Within DFT-PBE, ZnCuRh4O8 in F-43m (-2.4% biaxial strain in the (111) plane) is found to have an electronic DOS in a window of about ±0.4 eV centered on the Fermi energy of 0.394 states/eV per atom and a strain energy E_s of 9.749 meV atom⁻¹.
HfNbTi₂O₈ in No. 35 (at 10 GPa) was studied in DFT (LDA) (remark: doubtful), where its electronic DOS in a window of about ±0.4 eV centered on the Fermi energy equals 0.359 states/eV per atom.
AlB₅P₆ in No. 38 was studied in PBE+D2, where its electronic DOS in a window of about ±0.4 eV centered on the Fermi energy equals 0.062 states/eV per atom.
Within WC, NbNi₉In₂ in No. 123 (on the lattice of NbNi9Al2) (remark: doubtful) is found to have an electronic DOS in a window of about ±0.4 eV centered on the Fermi energy of 0.497 states/eV per atom.
ordered Ta₀.₅Nb₀.₅N in No. 156 was studied in WC, where its electronic DOS in a window of about ±0.4 eV centered on the Fermi energy equals 0.299 states/eV per atom.
Within optB88-vdW, Ti₂SnMoS₈ in No. 156 is found to have an electronic DOS in a window of about ±0.4 eV centered on the Fermi energy of 0.310 states/eV per atom.
Within PBEsol+D3(BJ), Ga₂NSb in No. 6 is found to have an electronic DOS in a window of about ±0.4 eV centered on the Fermi energy of 0.242 states/eV per atom.
Within DFT-PBE, ZrTi3Se8 in P-4m2 is found to have an electronic DOS in a window of about ±0.4 eV centered on the Fermi energy of 0.371 states/eV per atom.
Zr3Ti4N7 in C2/m (-1.6% uniaxial strain along [001]) was studied in DFT-PBE, where its electronic DOS in a window of about ±0.4 eV centered on the Fermi energy equals 0.393 states/eV per atom.
orthorhombic TiNiSi in Pnma (+1.5% biaxial strain in the (001) plane) was studied in DFT-PBEsol, where its electronic DOS in a window of about ±0.4 eV centered on the Fermi energy equals 0.564 states/eV per atom, its strain energy E_s equals 5.655 meV atom⁻¹ and its direction-averaged in-plane stress σ_ip (positive for tension) equals 4.841 GPa.
Within DFT-PBEsol, ordered Ga₂.₅In₀.₅N₂As in No. 156 is found to have an electronic DOS in a window of about ±0.4 eV centered on the Fermi energy of 0.136 states/eV per atom.
Within AM05, Ta3FeS6 in P6322 (-1.5% uniaxial strain along [0001]) is found to have an electronic DOS in a window of about ±0.4 eV centered on the Fermi energy of 0.377 states/eV per atom, a spin polarisation of the electronic states near the Fermi level of 0.43 % and a maximum local spin moment of 0.067 μ_B.
La4C2N5 in C2/m was studied in DFT-PBEsol, where its electronic DOS in a window of about ±0.4 eV centered on the Fermi energy equals 0.254 states/eV per atom.
Mn4Ir3RhSi4 in Pm (-0.8% uniaxial strain along [010]) was studied in DFT-PBE, where its electronic DOS in a window of about ±0.4 eV centered on the Fermi energy equals 0.514 states/eV per atom, its spin polarisation of the electronic states near the Fermi level equals -16.81 %, its maximum local spin moment equals 3.385 μ_B, its strain energy E_s equals 0.479 meV atom⁻¹ and its uniaxial stress σ (positive in tension) equals -1.392 GPa.
Within DFT-PBE, Sr₂ZrRuO₆ in No. 127 (+2% uniaxial strain along [110]) is found to have an electronic DOS in a window of about ±0.4 eV centered on the Fermi energy of 0.375 states/eV per atom.
Sn3As4 in P63/m was studied in DFT-PBE, where its electronic DOS in a window of about ±0.4 eV centered on the Fermi energy equals 0.288 states/eV per atom.
MnWO₄ in No. 65 (no spin) was studied in DFT-PBE, where its electronic DOS in a window of about ±0.4 eV centered on the Fermi energy equals 0.781 states/eV per atom.
Within DFT-PBE, MoMnB4 in Pmmm is found to have an electronic DOS in a window of about ±0.4 eV centered on the Fermi energy of 0.443 states/eV per atom and a maximum local spin moment of 2.225 μ_B.
Cr2WMoN4 in P3m1 (P3m1 order with 9% unlike pairs) was studied in DFT-PBEsol, where its electronic DOS in a window of about ±0.4 eV centered on the Fermi energy equals 0.577 states/eV per atom.
ordered FeSn₀.₂₅Ge₁.₇₅ in No. 38 was studied in DFT-PBEsol, where its electronic DOS in a window of about ±0.4 eV centered on the Fermi energy equals 0.552 states/eV per atom, its spin polarisation of the electronic states near the Fermi level equals -29.16 % and its maximum local spin moment equals 1.231 μ_B.
Ta₃Nb₂VN₆ in No. 6 (-3% biaxial strain in the (100) plane) was studied in rVV10, where its electronic DOS in a window of about ±0.4 eV centered on the Fermi energy equals 0.116 states/eV per atom.
Within DFT-PBEsol, NbMo₂ReS₈ in No. 187 is found to have an electronic DOS in a window of about ±0.4 eV centered on the Fermi energy of 0.395 states/eV per atom, a spin polarisation of the electronic states near the Fermi level of 6.65 % and a maximum local spin moment of 0.282 μ_B.
HfWO₄ in No. 31 (+2.4% biaxial strain in the (001) plane, other dimensions held) was studied in WC, where its electronic DOS in a window of about ±0.4 eV centered on the Fermi energy equals 0.394 states/eV per atom, its strain energy E_s equals 22.25 meV atom⁻¹ and its direction-averaged in-plane stress σ_ip (positive for tension) equals 11.85 GPa.
Mo₅B₂Si T2 phase (at 10 GPa) was studied in AM05, where its electronic DOS in a window of about ±0.4 eV centered on the Fermi energy equals 0.589 states/eV per atom.